DFT results

Au6NiBi (space group P4/mmm, tetragonal); HSE06; C33: 133.7 GPa; C44: 16.20 GPa; Poisson's ratio from the Hill-averaged bulk and shear moduli: 0.443; polycrystalline longitudinal sound velocity: 2.926 km/s; shear sound speed (polycrystalline): 0.940 km/s; Debye temperature (elastic): 121.2 K
HfS2 (space group P-3m1, trigonal), on the lattice of PtS2; BEEF-vdW (remark: doubtful: it relaxed to a cell whose proportions differ from the given one's by over 8%); C33: 40.81 GPa; C44: 10.54 GPa; Poisson's ratio from the Hill-averaged bulk and shear moduli: 0.232